According to r2SCAN meta-GGA, one H substituting for O in amorphous In-Hf-Zn oxide (In:Hf:Zn = 3:1:2) (mean over sites) (remark: a learned potential made the glass; not checked against measurements) has a lowest saddle-point energy relative to the metal-bound H state for a single hop to a hydroxyl, q = +1 of 1.33 eV and a lowest elementary-step migration energy of metal-bound H to another metal, charge +1 of 1.17 eV.